With HSE06 ΔSCF on r²SCAN+rVV10 geometries, we obtain for a surface Hf atom (bonded to 6 O, and to Cl of the adsorbate; 0.9 Å below the adsorbate-free surface's top heavy atom; one of 3 alike) beside intact adsorbed Si2Cl6 on bare monoclinic-phase HfO2 (-111) substrate (θ = 0.76 nm⁻²) (remark: its lab check passed, but had no case like this; its calibration, in a metal, may not carry over; at best metastable, as a reacted form is lower; less sure for a transition metal in a compound) a core-level Hf 4f7/2 binding energy (from the vacuum level of the adsorbate-free surface, calibrated to one measured line) of 21.75 eV.